Computed values

Ta2WMo (110) surface in P4mm, 4.5 Å film
functional: EAM (force field)
γ_surf: 2.13 J/m2

Mo5Ir4Rh (110) surface in P4/mmm, 3.9 Å film
functional: HSE06 hybrid DFT
remark: doubtful: it includes the strain energy of another functional's geometry
γ_surf: 3.22 J/m2

MoPd2 (110) surface in Cmcm, 8.3 Å film
functional: MEAM (force field)
γ_surf: 2.07 J/m2

perovskite RbCuF3 (100) surface in I4/mcm, 8.8 Å film
functional: r2SCAN meta-GGA
γ_surf: 0.40 J/m2

Sc3Se2S (100) surface in Immm, 7.5 Å film
functional: DFT (PBEsol)
γ_surf: 1.00 J/m2

Ba2IrO3 (010) surface in Immm, 8.0 Å film
functional: PET-MAD-S 1.6 (machine-learned potential)
γ_surf: 1.04 J/m2

W4Mo2C3 (010) surface in Cm, 18.0 Å film
functional: HSE06 hybrid DFT
remark: doubtful: it includes the strain energy of another functional's geometry
γ_surf: 3.38 J/m2

Y2PtAl in P4/mmm, (110) surface, 5.0 Å film
functional: r²SCAN+D3(BJ)+SOC
γ_surf: 1.43 J/m2

Ag3TeS3 (001) surface in P21/m, 8.1 Å film
functional: r²SCAN+SOC
γ_surf: 0.33 J/m2

CoAgCu4 (110) surface in P4mm, 7.3 Å film
functional: PET-OMat-S (machine-learned potential)
γ_surf: 1.40 J/m2

SiN2 (110) surface in Pa-3, 7.9 Å film
functional: non-SCC DFTB (tight binding)
remark: doubtful: the cell isn't fully relaxed
γ_surf: -0.58 J/m2

ScGe2 (001) surface in Cmcm, 3.8 Å film
functional: r2SCAN meta-GGA
γ_surf: 0.93 J/m2

LaCoNiP2 in I-4m2, (100) surface, 7.6 Å film
functional: BEEF-vdW
remark: doubtful: it includes the strain energy of another functional's geometry
γ_surf: 1.24 J/m2

β-SrCN2 (11-20) surface, 7.9 Å film
functional: CHGNet 0.3.0 (machine-learned potential)
γ_surf: 0.39 J/m2

Zr5Se4 in I4/m, (001) surface, 7.2 Å film
functional: r2SCAN meta-GGA
γ_surf: 1.27 J/m2

Cs2SeCl6 (110) surface in Fm-3m, 3.6 Å film
functional: HSE06 hybrid DFT
γ_surf: 0.11 J/m2

CdZnS2 (110) surface in I-42d, 4.0 Å film
functional: HSE06 hybrid DFT
γ_surf: 0.34 J/m2

HgZn3S3Te (11-20) surface in P3m1, 10.0 Å film
functional: r2SCAN meta-GGA
γ_surf: 0.21 J/m2

Mg5Rh4Pd (110) surface in P4/mmm, 8.8 Å film
functional: MS1
remark: doubtful: it includes the strain energy of another functional's geometry
γ_surf: 1.64 J/m2

Y3PSb2 (100) surface in I4/mmm, 4.2 Å film
functional: DFT-LDA
remark: doubtful: it includes the strain energy of another functional's geometry
γ_surf: 1.09 J/m2

Rb2UO4 (100) surface in I4/mmm, 8.7 Å film
functional: PET-OMat-S (machine-learned potential)
γ_surf: 0.48 J/m2

MgWRh2 (110) surface in P4/mmm, 8.1 Å film
functional: r²SCAN+SOC
γ_surf: 2.14 J/m2

GaAl3P2Sb2 in Cm, (010) surface, 8.2 Å film
functional: DFT (PBEsol)
γ_surf: 0.67 J/m2

InAlS2 in I4/mcm, (100) surface, 7.8 Å film
functional: SCAN+rVV10
remark: doubtful: it includes the strain energy of another functional's geometry
γ_surf: 0.22 J/m2

Mg3PdZn (001) surface in C2/m, 11.3 Å film
functional: DFT (PBEsol)
γ_surf: 1.12 J/m2

Mg4RhNi (110) surface in P4/mmm, 11.0 Å film
functional: r2SCAN meta-GGA
γ_surf: 1.31 J/m2

Ag5Cu (010) surface in Cm, 7.1 Å film
functional: r2SCAN meta-GGA
γ_surf: 1.10 J/m2

CaLa2Ir (11-20) surface in R-3m, 6.2 Å film
functional: optB88-vdW
remark: doubtful: it includes the strain energy of another functional's geometry
γ_surf: 1.04 J/m2

C14 TiZn2 in P63/mmc, (10-10) surface, 4.3 Å film
functional: HSE06 hybrid DFT
remark: doubtful: it includes the strain energy of another functional's geometry
γ_surf: 1.62 J/m2

CoNi2Al2 (001) surface in I4/mmm, 21.5 Å film
functional: r2SCAN meta-GGA
γ_surf: 2.49 J/m2

Y2NiZn in P4/mmm, (110) surface, 12.1 Å film
functional: mBEEF
remark: doubtful: it includes the strain energy of another functional's geometry
γ_surf: 1.10 J/m2

Cs2WO2F4 (010) surface in C2/m, 12.3 Å film
functional: r²SCAN+rVV10
remark: doubtful: it includes the strain energy of another functional's geometry
γ_surf: 0.29 J/m2